DFT results

When tetragonal Ba3 N2 O1 Zn1 (P4/mmm, no. 123) is calculated with self-consistent phonons (a learned potential corrected by r2SCAN, on DFT's structure as the potential relaxed it when warm), the vibrational free energy at 600 K by SCPH in a potential corrected to r2SCAN is -155.9 meV per atom, the volume at 600 K by SCPH in a potential corrected to r2SCAN is 22.62 Å³ per atom and the anharmonicity σ at 600 K by SCPH in a potential corrected to r2SCAN is 0.362.